Calculated properties

Formula & Symmetry & Case & Method & Result \\
\hline
MoPt$_5$Si & P4/mmm & - & r²SCAN & ρ 16.93 g/cm^3; energy relative to competing phases 72 meV atom⁻¹; cohesion energy 5.98 eV atom⁻¹; DOS(E$_F$) 0.57 per eV per atom \\
Pt$_4$Cu$_3$Ga & I4/mmm & - & r²SCAN & E$_{form}$ -0.35 eV atom⁻¹ \\
ThTeF$_2$ & P4/nmm & - & r2SCAN+rVV10 & mean atomic volume 21.4 Å3/atom \\
CaGeI$_4$ & Cmmm & - & r²SCAN & ρ 4.27 g/cm^3; energy relative to competing phases 71 meV atom⁻¹; cohesion energy 2.85 eV atom⁻¹ \\
ZrTi$_3$Ru$_4$ & Im-3m & - & r²SCAN & mean atomic volume 15.2 Å3/atom \\
ScCrO$_4$Cl & C2/m & - & r²SCAN & ρ 3.28 g/cm^3; energy relative to competing phases -21 meV atom⁻¹; cohesion energy 5.27 eV atom⁻¹ \\
Mg3In2AlP3Se2S & Pmn21 & - & r2SCAN+rVV10 & E$_{form}$ -0.96 eV atom⁻¹ \\
Ra$_2$Ba$_2$O(O$_2$)$_3$ & P2/m & (20-1) surface plane & r2SCAN+rVV10 & semilocal EA 1.44 eV; semilocal IP 4.10 eV \\